First-principles data

HSE06 run on 4H-SiC [P63mc], Mg on C's site, on the 2a site with 4 Si neighbours at a mean 1.89 Å (remark: the host's gap may be too narrow) finished: trap level Et − Ev (+4/+3) = 0.74 eV, trap depth Ec − Et (+4/+3) = 2.40 eV, trap level Et − Ev (+3/+2) = 1.23 eV, trap depth Ec − Et (+3/+2) = 1.91 eV, trap level Et − Ev (+2/0) = 1.83 eV, trap depth Ec − Et (+2/0) = 1.30 eV
G₀W₀@r²SCAN + r²SCAN relaxation energies run on ferroelectric orthorhombic hafnium(IV) oxide, Sn_Hf center (remark: the host's gap may be too narrow; the carriers probably lie mostly on the host's atoms; not converged with the cell's size; not checked against measurements) finished: trap level Et − Ev (0/-2) = 4.49 eV
HSE06 run on monoclinic ZrO2 [P21/c], Ir on Zr's site, in its lowest form at each charge (remark: the spin is unsure; not checked against measurements) finished: trap level Et − Ev (+1/0) = 1.73 eV, ∂(ε(+1/0) − E_VBM)/∂P = -5 meV/GPa, d(EC − ET)/dp, +1/0 level = 1 meV/GPa
dielectric-dependent range-separated hybrid r²SCAN run on (W_MoV_Se) pair in suspended monolayer 2H-MoSe₂ (remark: such values missed their lab check) finished: trap level Et − Ev (0/-1) = 1.76 eV, trap depth Ec − Et (0/-1) = 0.68 eV, ε(0/-1) − E_vac = -4.23 eV
DD-r²SCAN run on diamond cubic Si [Fd-3m], Al on Si's site next to Ga on Si's site, in its lowest form at each charge (remark: the pair may not be bound) finished: trap level Et − Ev (-1/-2) = 0.93 eV, ∂(ε(-1/-2) − E_VBM)/∂P = -4 meV/GPa, d(EC − ET)/dp, -1/-2 level = -13 meV/GPa
HSE06 run on alpha-trisilicon tetranitride, In_Si center, at the 6c position, 4 × N at ⟨d⟩ = 1.74 Å (remark: the carriers may be the host's own; a charge may not be stable; the host's gap may be too narrow; not checked against measurements) finished: trap level Et − Ev (-1/-3) = 5.69 eV, trap depth Ec − Et (-1/-3) = 0.44 eV
HSE06 run on N substitutional at the S site of freestanding single-layer 1T-SnS₂ (remark: the defect holds the carrier little better than the perfect sheet does; the same atoms are lower as another defect; such values missed their lab check) finished: trap level Et − Ev (+2/+1) = 0.25 eV, trap depth Ec − Et (+2/+1) = 2.27 eV, ε(+2/+1) − E_vac = -7.19 eV
r²SCAN+rVV10 with HSE06 band edges run on 2H-tungsten(IV) selenide [P6₃/mmc], K_W center finished: trap level Et − Ev (-1/-2) = 0.89 eV, trap depth Ec − Et (-1/-2) = 0.62 eV
HSE06 run on molybdenite (moly disulfide) [P6₃/mmc], Vac_Mo center, N↑ − N↓ equivalent to 0 μB at q = 0 and 1 μB at q = -1 (remark: the spin is unsure; may be a broken-symmetry spin state) finished: trap level Et − Ev (0/-1) = 0.16 eV, trap depth Ec − Et (0/-1) = 1.17 eV
HSE06 run on c-boron nitride, Crᵢ center (remark: a lower state may be missing; less sure for a partly filled d or f shell; a charge may not be stable; the host's gap may be too narrow; this method missed its lab check) finished: trap level Et − Ev (+3/+2) = 0.10 eV, trap depth Ec − Et (+3/+2) = 5.69 eV, trap level Et − Ev (0/-2) = 5.70 eV, trap depth Ec − Et (0/-2) = 0.09 eV
DD-RSH-CAM + a hydrogenic model with r²SCAN's band mass run on zincblende gallium monophosphide, Naᵢ center (remark: a lower state may be missing; this method missed its lab check) finished: trap level Et − Ev (+1/0) = 2.28 eV, trap depth Ec − Et (+1/0) = 0.03 eV
r2SCAN run on bixbyite diindium trioxide, Bi_In center, ground-state structure at each charge state q (remark: its two charges lie on unlike sites or axes; not checked against measurements) finished: trap level Et − Ev (+2/+1) = 0.93 eV, ∂(ε(+2/+1) − E_VBM)/∂P = 11 meV/GPa, d(EC − ET)/dp, +2/+1 level = 23 meV/GPa